Computed values

diamond cubic Si (#227), substitutional Ge dopant complexed with a native Si interstitial, charge -1, spin 1/2, about Cs symmetry, nucleus: Ge with 4 Si at 2.34 to 2.53 Å, part of the defect and with the most spin
functional: r²SCAN on HSE06 geometries
remark: probably depends on the cell's size; sensitive to the k-mesh
net spin on the atom (in its Voronoi cell): 0.123 electrons